{"compound": "monoclinic ZrO2", "system": "Si_{Zr}–Mg_{Zr} complex, in the q = -2 charge state", "method": "DFT (r2SCAN)", "Bader charge of one Zr atom 4.3 Å from the defect center [e]": 2.64, "Bader charge of one O atom 4.5 Å from the defect center [e]": -1.30}